r2SCAN+rVV10 gives the reaction Se-Se + H2 → Se-H + H-Se of one molecule with one Se-Se bond in GeSe2 glass (mean over 2 typical bonds) (remark: this method missed its lab check on reaction energies; a learned potential made the glass) an energy of the product minus that of the free molecule plus the empty glass of 0.02 eV.
r2SCAN+rVV10//rev-vdW-DF2 gives CH2C(O)CHC(O)O* → CH2C(O)CHCO* + O* on Pt(111) (remark: not checked against measurements) a reaction energy with each species adsorbed separately of 0.05 eV.
r2SCAN on r2SCAN+rVV10 geometries predicts that the reaction Y-O + HBr → Y-Br + H-O of one molecule with one Y-O bond in Y2O3 glass (at one 2.45 Å bond picked as typical, with the attacked Y bonded to 7 O, and the leaving O to 4 Y at angles of 88°, 91° and 141° to the bond) (remark: the same calculation in r2SCAN+rVV10 missed its lab check on reaction energies; a learned potential made the glass; other bonds change too; the search is unsure in glasses with a metal; the molecule falls apart with no barrier; the attacked bond doesn't fully break) has an energy of the product minus that of the free molecule plus the empty glass of -0.33 eV.
RPBE//rev-vdW-DF2 predicts that the reaction Co(EtCp)* + H* → Co* + EtCpH* on Co/Si-terminated CoSi2(110) (EtCpH: 1-ethylcyclopentadiene) (remark: this method puts whole depositions too far uphill) has a reaction energy with each species adsorbed separately of 0.03 eV.
HSE06-D3(BJ)//r2SCAN+rVV10 with a ωB97M-V cluster correction predicts that the etch step (*Si)SiCl3 → *SiCl + SiCl2(g) (SiCl2 leaving; once the site has reacted with 2 HCl) on Si0.5Ge0.5(100)-(2×1), with one Cl on each dimer atom (at the Si that starts bonded to Cl at 2.04, Cl at 2.04, Cl at 2.04 and Si at 2.38 Å, whose 2.04 Å bond breaks, whose 2.38 Å bond breaks, 1.22 nm² cell) (remark: r2SCAN+rVV10 missed its lab check on desorption; includes the strain of a crowded layer; may include the relief of strain in an etched pit; one random arrangement of the alloy) has an energy of reaction to form the isolated products of 1.38 eV and an energy required to desorb the volatile reaction product of 0.29 eV.
ωB97M-V//r2SCAN+rVV10 predicts that the reaction O-H* + O-Ni(acac)* → (O)2Ni* + Hacac (later ligand exchange; following O-H* + Ni(acac)2 → O-Ni(acac)* + Hacac; the grafted Ni is bonded to one O, one OH and one Si of the surface) on amorphous SiO2 with 4.1 OH/nm² (1.45 nm² cell) (remark: not checked against measurements; a second program differs on some of this step's energies; a structure isn't fully relaxed; its electronic state is in doubt; one patch of a glass that a learned potential made) has a reaction energy with products at infinite separation of 2.77 eV and an energy needed to release the adsorbed product into the gas phase of 1.90 eV.
RPBE//r2SCAN+rVV10 gives the reaction C2H5* → H* + C2H4(g) (β-hydride elimination; the group's β H atom goes to the As atom that bore the alkyl) at the two atoms of one dimer (As-C2H5 and bare As) on otherwise clean AlAs(001)-c(4×4)β (the dimer is the middle one of its block, 1.28 nm² cell) (remark: not checked against measurements; other bonds change too; the surface rearranged as it relaxed) a reaction energy with products at infinite separation of 0.90 eV, a reaction energy with products still adsorbed of 1.02 eV and an energy needed to release the adsorbed product into the gas phase of -0.13 eV.
r2SCAN+rVV10//rev-vdW-DF2 gives the reaction COH* → CO* + H* on Al-terminated Ni2Al3(10-11) (remark: not checked against measurements) a reaction energy with each species adsorbed separately of -0.70 eV.
RPBE//rev-vdW-DF2 gives the reaction CH3CH2OH* → CH3CH2O* + H* on Rh(111) precovered with 1.9 (Cp) per nm² (1.57 nm² cell) (remark: not checked against measurements) a reaction energy with each species adsorbed separately of 0.07 eV.
RPBE//rev-vdW-DF2 predicts that AlH2(C5H5)(ads) → AlH(C5H5)(ads) + H(ads) on RuAl(110) with mixed Al/Ru termination (remark: this method puts whole depositions too far uphill; an adsorbate's ring lies on the surface, and has nearly left its metal) has a reaction energy with each species adsorbed separately of 0.10 eV.
optB88-vdW//rev-vdW-DF2 predicts that the surface reaction SiH3Cl(a) → SiH2Cl(a) + H(a) on the Si termination of NbSi2(10-12) in the presence of 13.7 preadsorbed Si atoms per nm² (1.53 nm² cell) (remark: not checked against measurements; the surface itself rearranges; the layer has a lower arrangement that the search missed) has a reaction energy with each species adsorbed separately of -0.95 eV.
RPBE//rev-vdW-DF2 gives the reaction cyclo[CH2CH2CH2CH2CH2CH2CH2CH2]* → cyclo[CH2CH2CH2CH2CH2CH2CH2CH]* + H* on Al/Cu-terminated θ-CuAl2(101) (remark: not checked against measurements) a reaction energy with each species adsorbed separately of 0.47 eV.
r2SCAN+rVV10//rev-vdW-DF2 gives the reaction AlCpCl2* → AlCl2* + (Cp)* on Al-terminated D023-ZrAl3(110) (remark: this method puts whole depositions too far uphill) a reaction energy with each species adsorbed separately of 0.19 eV.
RPBE//r2SCAN+rVV10 gives the etch step *TaF3 + *F → TaF4(g) (the Ta is an adatom, and takes F from the terrace) on Ta(110) with a terrace F coverage of 3.3 nm⁻² (1.23 nm² cell) (remark: not checked against measurements; the initial surface has a lower form) a ΔE_rxn (to adsorbed products) of -0.41 eV and a reaction energy with the product kept adsorbed in its lowest-energy geometry found of -0.45 eV.
PBE0-D3(BJ) on r2SCAN+rVV10 geometries predicts that the reaction Si-O + H2S → Si-SH + H-O of one molecule with one Si-O bond in porous OSG (SiCOH) with CH3/Si = 2/3 (Si27C18O45H54 cell) (at one 1.61 Å bond picked for a low transition state, with the attacked Si bonded to 4 O, and the leaving O to 2 Si at an angle of 146° to the bond) (remark: the same calculation in r2SCAN+rVV10 missed its lab check on reaction energies; the glass is a bond-switching model) has an energy of the product minus that of the free molecule plus the empty glass of 0.59 eV.
r2SCAN+rVV10 gives the reaction AlCl3 → AlCl2* + Cl* (dissociative adsorption) on adsorbate-free TiN(100) (1.16 nm² cell) (remark: not checked against measurements) an energy of reaction, from isolated reactants to product of -2.21 eV.
optB88-vdW//rev-vdW-DF2 predicts that NO_ad → N_ad + O_ad on HfN (100) (Hf/N termination) (remark: not checked against measurements) has a reaction energy with each species adsorbed separately of -1.41 eV.
rev-vdW-DF2 gives the surface step Al(CH3)3* → Al(CH3)2* + CH3* on NiAl(110), aluminum/nickel-terminated, precovered by 1.2 iPr-dad per nm² (1.64 nm² cell, iPr-dad: 1,4-diisopropyl-1,4-diazabutadiene) (remark: this method puts whole depositions too far uphill) a reaction energy with each species adsorbed separately of -0.12 eV.
r2SCAN+rVV10 gives the reaction H2O → OH* + H* (dissociative adsorption) on adsorbate-free GaN(10-10) (0.99 nm² cell) (remark: not checked against measurements) an energy of reaction, from isolated reactants to product of -2.13 eV and an energy change from the separated reactants to the product, at the best site located of -2.49 eV.
HSE06-D3(BJ)//r2SCAN+rVV10 with a ωB97M-V cluster correction predicts that the etch step (*Si)2(*SiH)Si• + F2(g) → (*Si)2(*SiH)SiF + F(g) (the dangling bond taking F from F2) on Si(100)-2×1 with the dangling bond of every dimer atom saturated by one H (1.18 nm² cell) (remark: not checked against measurements; other bonds change too) has a ΔE_rxn with reactants and products at infinite separation of -4.35 eV, a reaction energy from separated reactants to adsorbed products of -8.29 eV and an energy required to desorb the volatile reaction product of 3.94 eV.
HSE06-D3(BJ)//r2SCAN+rVV10 gives the reaction CH3* → CH2* + H* (decomposition of an adsorbed fragment; the group's H moves to a surface As atom that is bonded to its site, and its C atom bonds to a surface In atom that is two bonds from its site) at two bonded surface atoms (In-CH3 and As-H) on otherwise uncovered (110) surface of InAs (1.57 nm² cell) (remark: not checked against measurements) a net energy change on reaction, ΔE of 1.97 eV.
r2SCAN+rVV10//rev-vdW-DF2 gives CH3CH2I(ads) → C2H5(ads) + I(ads) on Mo(110) at a F precoverage of 10.7 nm⁻² (1.12 nm² cell) (remark: not checked against measurements; the layer rearranges into a higher form than its reference, and a lower one may exist; the layer has a lower arrangement that the search missed) a reaction energy with each species adsorbed separately of -1.83 eV.
RPBE//rev-vdW-DF2 gives the reaction H2* + Cl* → HCl* + H* on Si-terminated tetragonal MoSi2(112) precovered with 8.1 Cl per nm² (1.24 nm² cell) (remark: not checked against measurements; the surface itself rearranges; the layer rearranges into a lower form than its reference; the layer has a lower arrangement that the search missed; may include a further rebuilding of the surface) a reaction energy with each species adsorbed separately of -0.44 eV.
RPBE//rev-vdW-DF2 gives BH3* + Br* → BH2* + HBr* on W(110) (remark: not checked against measurements) a reaction energy with each species adsorbed separately of 2.08 eV.